Computed values

GGA-PBE gives the (11-20) surface plane of hexagonal intermetallic CoAg (P-6m2, No. 187) (8.1 Å thick film) a magnetization M of 0.85 μB per atom.
r²SCAN predicts that the (110) surface plane of zinc-blende HfC (F-43m, No. 216) (3.5 Å thick film) has an electron affinity of 3.01 eV.